First-principles data

Compound & Symmetry & Theory & Remark & Calculated VBM–CBM gap [eV] \\
\hline
K3Pr(PO4)2 & P21/m & HSE & 4f levels left out & 6.6 \\